- a-SiCN:H with 21 at.% H (modeled as Si₄₆N₃₂C₂₆H₂₈), one CO molecule, at one cell's bottleneck, in a ring of 9 Si, 4 C and 5 N atoms, centred 1.4 Å from the nearest atom of the undisturbed glass, closest contact O to H 1.93 Å: PBE0-D3(BJ) on r2SCAN+rVV10 geometries (remark: not checked against measurements; the glass is a bond-switching model; for the intact gas, which may also react with the glass) percolation barrier for permeation through the glass, measured from the free gas 1.94 eV, energy barrier for diffusion along the easiest path through the glass (highest point minus lowest-energy site) 1.88 eV
- C₉₆H₅₄ model of a-C:H at 36 at% H, one NO molecule, at one cell's bottleneck, centred 1.56 Å from the nearest atom of the undisturbed glass, closest contact N to H 1.91 Å: r2SCAN on r2SCAN+rVV10 geometries (remark: not checked against measurements; the glass is a bond-switching model; the search can miss sites where the gas takes an electron or reacts; the gas reacts beyond the saddle) percolation barrier for permeation through the glass, measured from the free gas 1.50 eV, energy barrier for diffusion along the easiest path through the glass (highest point minus lowest-energy site) 1.31 eV
- densified form of amorphous SiO₂, one H2 molecule, at one cell's bottleneck, in a ring of 10 Si and 10 O atoms, centred 2.13 Å from the nearest atom of the undisturbed glass, closest contact H to O 2.19 Å: PBE0-D3(BJ) on r2SCAN+rVV10 geometries (remark: not checked against measurements; the glass is a bond-switching model) percolation barrier for permeation through the glass, measured from the free gas 0.43 eV, energy barrier for diffusion along the easiest path through the glass (highest point minus lowest-energy site) 0.59 eV
- phosphosilicate glass with one P to eight Si (modelled as Si32P4O74), one Ne atom, at one cell's bottleneck, in a ring of 9 Si, 1 P and 10 O atoms, centred 2.21 Å from the nearest atom of the undisturbed glass, closest contact Ne to O 2.49 Å: r2SCAN+rVV10 (remark: not checked against measurements; the glass is a bond-switching model) percolation barrier for permeation through the glass, measured from the free gas 0.25 eV, energy barrier for diffusion along the easiest path through the glass (highest point minus lowest-energy site) 0.40 eV, ZPE correction to the activation energy of permeation 0.03 eV
- methyl-terminated OSG (SiCOH) with Me/Si ≈ 0.33 (Si₃₀C₁₀O₅₅H₃₀ cell), one Kr atom, at one cell's bottleneck, centred 1.52 Å from the nearest atom of the undisturbed glass, closest contact Kr to H 2.78 Å: PBE0-D3(BJ) on r2SCAN+rVV10 geometries (remark: not checked against measurements; the glass is a bond-switching model) percolation barrier for permeation through the glass, measured from the free gas 0.11 eV, energy barrier for diffusion along the easiest path through the glass (highest point minus lowest-energy site) 0.36 eV
- a-SiOCN (11 at.% H, Si₄₀O₄₀N₁₈C₁₀H₁₄ supercell), one N2 molecule, at one cell's bottleneck, in a ring of 9 Si, 2 C, 4 N and 3 O atoms, centred 1.93 Å from the nearest atom of the undisturbed glass, closest contact N to H 2.42 Å: r2SCAN+rVV10 (remark: not checked against measurements; the glass is a bond-switching model; for the intact gas, which may also react with the glass) percolation barrier for permeation through the glass, measured from the free gas 1.07 eV, energy barrier for diffusion along the easiest path through the glass (highest point minus lowest-energy site) 1.40 eV, ZPE correction to the activation energy of permeation 0.05 eV
- methyl-terminated OSG (SiCOH) with Me/Si = 1.0 (Si₂₂C₂₂O₃₃H₆₆ cell), one CO2 molecule, at one cell's bottleneck, centred 1.13 Å from the nearest atom of the undisturbed glass, closest contact O to H 2.30 Å: r2SCAN+rVV10 (remark: not checked against measurements; the glass is a bond-switching model) percolation barrier for permeation through the glass, measured from the free gas 0.37 eV, energy barrier for diffusion along the easiest path through the glass (highest point minus lowest-energy site) 0.72 eV, ZPE correction to the activation energy of permeation 0.03 eV
- a-HfSiO₄, one H2 molecule, at one cell's bottleneck, in a ring of 2 Hf, 4 Si and 6 O atoms, centred 2.23 Å from the nearest atom of the undisturbed glass, closest contact H to O 2.12 Å: r2SCAN+rVV10 (remark: not checked against measurements; a learned potential made the glass) percolation barrier for permeation through the glass, measured from the free gas 0.31 eV, energy barrier for diffusion along the easiest path through the glass (highest point minus lowest-energy site) 0.47 eV, ZPE correction to the activation energy of permeation 0.12 eV
- hydrogenated a-SiC containing 42 atom % H (Si₄₀C₄₄H₆₀ supercell), one H2 molecule, at one cell's bottleneck, in a ring of 9 Si and 9 C atoms, centred 1.65 Å from the nearest atom of the undisturbed glass, closest contact H to H 1.85 Å: r2SCAN on r2SCAN+rVV10 geometries (remark: not checked against measurements; the glass is a bond-switching model) percolation barrier for permeation through the glass, measured from the free gas 0.88 eV, energy barrier for diffusion along the easiest path through the glass (highest point minus lowest-energy site) 0.93 eV
- porous organosilicate glass (SiCOH) with two methyl groups to three Si (modelled as Si27C18O45H54), one H2O molecule, at one cell's bottleneck, centred 2.9 Å from the nearest atom of the undisturbed glass, closest contact H to O 2.08 Å: PBE0-D3(BJ) on r2SCAN+rVV10 geometries (remark: the same calculation in r2SCAN+rVV10 missed its lab check on average over such films; the glass is a bond-switching model; a lower path may be missing) percolation barrier for permeation through the glass, measured from the free gas -0.24 eV, energy barrier for diffusion along the easiest path through the glass (highest point minus lowest-energy site) 0.20 eV
- a-SiCN:H with 39 at.% H (modeled as Si₃₆N₂₂C₂₈H₅₄), one Ne atom, at one cell's bottleneck, in a ring of 12 Si, 5 C and 7 N atoms, centred 1.75 Å from the nearest atom of the undisturbed glass, closest contact Ne to H 2.01 Å: PBE0-D3(BJ) on r2SCAN+rVV10 geometries (remark: not checked against measurements; the glass is a bond-switching model) percolation barrier for permeation through the glass, measured from the free gas 0.72 eV, energy barrier for diffusion along the easiest path through the glass (highest point minus lowest-energy site) 0.81 eV
- hybrid organosilica glass (SiCOH) with CH₂ substituted for one in four bridging oxygens (simulation cell Si₃₂C₁₆O₄₈H₃₂), one Ar atom, at one cell's bottleneck, in a ring of 8 Si, 2 C and 6 O atoms, centred 1.72 Å from the nearest atom of the undisturbed glass, closest contact Ar to H 2.66 Å: r2SCAN on r2SCAN+rVV10 geometries (remark: not checked against measurements; the glass is a bond-switching model) percolation barrier for permeation through the glass, measured from the free gas 0.85 eV, energy barrier for diffusion along the easiest path through the glass (highest point minus lowest-energy site) 0.90 eV
- H-free a-SiO_xC_y with 9 at.% C (cell composition Si₄₂C₁₀O₆₄), one Ne atom, at one cell's bottleneck, in a ring of 14 Si, 1 C and 13 O atoms, centred 2.97 Å from the nearest atom of the undisturbed glass, closest contact Ne to O 2.97 Å: rev-vdW-DF2 on r2SCAN+rVV10 geometries (remark: not checked against measurements; the glass is a bond-switching model; the top is approximate, as no saddle converged) percolation barrier for permeation through the glass, measured from the free gas -0.06 eV, energy barrier for diffusion along the easiest path through the glass (highest point minus lowest-energy site) 0.04 eV
- a-SiN:H with 20 at.% H (Si₄₄N₆₂H₂₆ model), one Kr atom, at one cell's bottleneck, in a ring of 8 Si and 8 N atoms, centred 1.32 Å from the nearest atom of the undisturbed glass, closest contact Kr to H 2.33 Å: PBE0-D3(BJ) on r2SCAN+rVV10 geometries (remark: not checked against measurements; the glass is a bond-switching model) percolation barrier for permeation through the glass, measured from the free gas 3.34 eV, energy barrier for diffusion along the easiest path through the glass (highest point minus lowest-energy site) 2.97 eV
- a-SiBCN (8 at.% H, Si₂₈B₂₄N₅₄C₈H₁₀ supercell), one CO2 molecule, at one cell's bottleneck, in a ring of 5 Si, 4 B, 1 C and 8 N atoms, centred 1.32 Å from the nearest atom of the undisturbed glass, closest contact O to H 2.04 Å: PBE0-D3(BJ) on r2SCAN+rVV10 geometries (remark: not checked against measurements; the glass is a bond-switching model; for the intact gas, which may also react with the glass) percolation barrier for permeation through the glass, measured from the free gas 0.78 eV, energy barrier for diffusion along the easiest path through the glass (highest point minus lowest-energy site) 1.28 eV